Simulation summary

[PET-OMAD-S (machine-learned potential)] TaNb2Au6Al3 in Cmmm: Hill-averaged shear modulus GH = 41.93 GPa, Young's modulus E in the Hill approximation = 115.7 GPa, isotropic Poisson ratio (VRH) = 0.380, longitudinal sound velocity vl (polycrystalline) = 3.964 km s⁻¹, vt (polycrystal) = 1.743 km s⁻¹, ΘD (elastic) = 230.9 K
[PET-OMAD-S (machine-learned potential)] ZnHfN2 in I4_1/amd, No. 141: Hill-averaged shear modulus GH = 102.6 GPa, Young's modulus E in the Hill approximation = 264.5 GPa, elastic stiffness constant C11 = 411.6 GPa, elastic stiffness constant C12 = 196.0 GPa, elastic stiffness constant C13 = 156.1 GPa, elastic stiffness constant C33 = 203.7 GPa
[PET-OMat-S (machine-learned potential)] TiNbGaAl in Pmmm, No. 47: Hill-averaged shear modulus GH = 64.69 GPa, Young's modulus E in the Hill approximation = 166.8 GPa, isotropic Poisson ratio (VRH) = 0.289, longitudinal sound velocity vl (polycrystalline) = 5.995 km s⁻¹, vt (polycrystal) = 3.266 km s⁻¹, ΘD (elastic) = 428.1 K
[PET-OMAD-S (machine-learned potential)] CaMg2NBi in P4/mmm, No. 123: Hill-averaged shear modulus GH = 54.26 GPa, Young's modulus E in the Hill approximation = 129.6 GPa, maximum zone-centre vibrational frequency of the computational cell = 438.8 cm-1, isotropic Poisson ratio (VRH) = 0.194, longitudinal sound velocity vl (polycrystalline) = 5.110 km s⁻¹, vt (polycrystal) = 3.148 km s⁻¹
[PET-OMat-S (machine-learned potential)] NbPdS2 in R-3m, No. 166: Hill-averaged shear modulus GH = 37.39 GPa, Young's modulus E in the Hill approximation = 99.46 GPa, elastic stiffness constant C11 = 127.8 GPa, elastic stiffness constant C12 = 46.00 GPa, elastic stiffness constant C13 = 68.32 GPa, elastic stiffness constant C33 = 361.4 GPa
[PET-OMAD-S (machine-learned potential)] Cd3Hg2STe4 in R3m, No. 160: Hill-averaged shear modulus GH = 12.68 GPa, Young's modulus E in the Hill approximation = 34.57 GPa, elastic stiffness constant C11 = 62.96 GPa, elastic stiffness constant C12 = 32.29 GPa, elastic stiffness constant C13 = 30.05 GPa, elastic stiffness constant C33 = 67.71 GPa
[PET-OMAD-S (machine-learned potential)] WMoRu2 in P4/mmm, No. 123: Hill-averaged shear modulus GH = 106.0 GPa, Young's modulus E in the Hill approximation = 284.6 GPa, elastic stiffness constant C11 = 498.0 GPa, elastic stiffness constant C12 = 142.7 GPa, elastic stiffness constant C13 = 257.8 GPa, elastic stiffness constant C33 = 401.6 GPa
[SevenNet-l3i5 (machine-learned potential)] CaPtGa in P6_3/mmc, No. 194: Hill-averaged shear modulus GH = 15.09 GPa, Young's modulus E in the Hill approximation = 41.75 GPa, elastic stiffness constant C11 = 124.6 GPa, elastic stiffness constant C12 = 100.2 GPa, elastic stiffness constant C13 = 54.51 GPa, elastic stiffness constant C33 = 43.17 GPa
[MACE-MPA-0 (machine-learned potential)] LaZrNi4Ga2 in P-6m2, No. 187: Hill-averaged shear modulus GH = 42.27 GPa, Young's modulus E in the Hill approximation = 111.0 GPa, elastic stiffness constant C11 = 191.5 GPa, elastic stiffness constant C12 = 85.75 GPa, elastic stiffness constant C13 = 70.64 GPa, elastic stiffness constant C33 = 103.3 GPa
[PET-OMAD-S (machine-learned potential)] Sr4MgSe5 in R-3m, No. 166: Hill-averaged shear modulus GH = 26.15 GPa, Young's modulus E in the Hill approximation = 66.02 GPa, elastic stiffness constant C11 = 76.25 GPa, elastic stiffness constant C12 = 29.25 GPa, elastic stiffness constant C13 = 32.51 GPa, elastic stiffness constant C33 = 75.77 GPa
[Stillinger-Weber (force field)] Cd2Zn4TeSSe4 in P1, No. 1: Hill-averaged shear modulus GH = 32.04 GPa, Young's modulus E in the Hill approximation = 82.81 GPa, maximum zone-centre vibrational frequency of the computational cell = 413.2 cm-1, formation energy referenced to the Cm phases of CdZn2SSe2 and CdZn2TeSe2 = 7.539 meV per atom, isotropic Poisson ratio (VRH) = 0.292, longitudinal sound velocity vl (polycrystalline) = 4.510 km s⁻¹
[PET-OMat-S+D3(BJ) (machine-learned potential)] Ca3Se2Te in P-3m1, No. 164: Hill-averaged shear modulus GH = 31.85 GPa, Young's modulus E in the Hill approximation = 78.34 GPa, elastic stiffness constant C11 = 87.95 GPa, elastic stiffness constant C12 = 24.89 GPa, elastic stiffness constant C13 = 32.32 GPa, elastic stiffness constant C33 = 79.66 GPa
[PET-MAD-S 1.6 (machine-learned potential)] Sn5C4Ge in I-4: Hill-averaged shear modulus GH = 62.44 GPa, Young's modulus E in the Hill approximation = 156.5 GPa, elastic stiffness constant C11 = 174.4 GPa, elastic stiffness constant C12 = 63.03 GPa, elastic stiffness constant C13 = 78.86 GPa, elastic stiffness constant C33 = 162.4 GPa
[SevenNet-l3i5 (machine-learned potential)] K4Na2AsBi in P-6m2, No. 187: Hill-averaged shear modulus GH = 6.48 GPa, Young's modulus E in the Hill approximation = 16.72 GPa, elastic stiffness constant C11 = 24.39 GPa, elastic stiffness constant C12 = 13.33 GPa, elastic stiffness constant C13 = 6.88 GPa, elastic stiffness constant C33 = 19.14 GPa
[PBEsol] Li2MgHgSb2 in P-4m2, No. 115: Hill-averaged shear modulus GH = 22.40 GPa, Young's modulus E in the Hill approximation = 56.82 GPa, elastic stiffness constant C11 = 76.14 GPa, elastic stiffness constant C12 = 18.87 GPa, elastic stiffness constant C13 = 28.63 GPa
[PBEsol] TiSi2C3 in P3m1: Hill-averaged shear modulus GH = 73.37 GPa, Young's modulus E in the Hill approximation = 196.2 GPa, elastic stiffness constant C11 = 387.8 GPa, elastic stiffness constant C12 = 114.3 GPa, elastic stiffness constant C13 = 98.98 GPa